compound	space group	theory	computed VBM–CBM gap [eV]	observed
InP	P-6m2	DFT (LDA)	0.00	InP (zincblende, F-43m): band gap = 1.34 eV (298 K, direct)